First-principles data

Formula, Space group, Case, Theory, Calculated smallest direct gap [eV]
monoclinic BiSbSeTe2, C2/m, "biaxial ε_∥ = -3%, (100) plane", HSE06, 0.405